r²SCAN+rVV10//rev-vdW-DF2 run on Ti(HN(CH₃)₂)(NH) on the mixed N/Ti termination of TiN(100) (remark: the same calculation in rev-vdW-DF2 missed its lab check) finished: E_form using solid Ti and CH₄, NH₃ and H₂ gases as references = 1.25 eV
GGA-PBEsol run on Co (P6₃/mmc, No. 194), decohesion at a (0001) layer of arsenic atoms substituting for cobalt, 4.78 As atoms/nm² (1 per 4 primitive in-plane cells), charge-neutral supercell, cleavage plane between atomic layers 1.98 Å apart, As in the crystal prior to cleavage finished: Bader charge on As = -0.16 e, shortest As-Co interatomic distance = 2.457 Å, μ(As) = 0.07 Bohr magnetons, elongation along the sheet normal = 0.06 Å
RPBE//rev-vdW-DF2 run on SiH₃N(C(CH₃)(NCH(CH₃)₂))(CH(CH₃)₂)* → SiH₂N(C(CH₃)(NCH(CH₃)₂))(CH(CH₃)₂)* + H* on the Ni/Si-terminated NiSi(111) surface (remark: the reactant is unbound in this method, so this means little) finished: E_a from the adsorbed reactant = 0.35 eV
HSE run on ordered Sc₀.₁₂₅Al₀.₈₇₅N (Cm, No. 8), Na dopant on a Sc site, ordered alloy (remark: a charge may not be stable; the host's gap may be too narrow) finished: (−/2−) charge transition level above the VBM = 2.12 eV, (−/2−) charge transition level below the CBM = 3.26 eV
LC-ωPBE-D3(BJ)/SMD//B3LYP-D4 run on aqueous cleavage of the Si-O bond of SiF2-O in the ring SiF2O(SiH2O) (a cluster model of strained SiO2) by water, associative pathway in pure water, 3 extra explicit H2O (remark: this method missed its lab check; in ωB97M-V/SMD it lies below a neighboring minimum, so is no barrier from that side) finished: Gibbs free energy change from the isolated reactants to the second transition state (hydrogen transfer) at 25 °C = -42.9 kJ mol⁻¹, G_rel of the 3rd TS (Si–O bond scission with H transfer, T = 25 °C, zero at isolated reactants) = -48.1 kJ mol⁻¹
HSE06-D3//r²SCAN+rVV10 run on Pt(PF3)4 adsorbed on α-cristobalite SiO2(101) with 4.9 single silanols per nm², coverage 0.61 per nm², intact (remark: the same calculation in r2SCAN+rVV10 missed its lab check) finished: binding energy to the surface (negative if bound) = -0.72 eV
r²SCAN ΔSCF on r²SCAN+rVV10 geometries run on a-Al₂O₃ functionalized with OH at 7.2 groups/nm², O atom (bonded to C, and to Al of the surface) of intact adsorbed butanal, adsorbed at a surface density of 0.90 × 10¹⁴ per cm² (remark: one small patch, and a learned potential made the glass; the surface is metastable, as it has a lower form; less sure, as electrons probably drifted into a level that the hole pulls down) finished: O 1s core ionization energy (relative to the vacuum level of the surface with no adsorbate, calibrated using one experimental peak) = 538.75 eV, oxygen 1s core-electron binding energy shift (ΔCEBE) from the same level in the substrate = 2.72 eV, O 1s core-level shift from the substrate line (final-state part only) = 0.28 eV
transition-state theory on r²SCAN+rVV10 run on bare Ru(0001) surface, (1-ethyl-1,4-cyclohexadiene)(ethylbenzene)ruthenium adsorbed on a full inhibitor layer of 3-hexyne (bound by hexyne → C6H9* + ½ H2; 3.2 per nm²), 10 Pa gas pressure, 1.57 nm² cell (remark: not checked against measurements; with estimated vibrations) finished: log10 of the equilibrium fractional coverage by the intact molecule at 250 °C, ignoring reactions = -8.4